Simulation summary

* orthorhombic ordered Hf0.75Ti0.25Si2 [C222]: optB88-vdW (remark: doubtful: it includes the strain energy of another functional's geometry) energy of mixing ΔE_mix (reference states: TiSi2 and HfSi2, both in space group Fddd) 12.70 meV/atom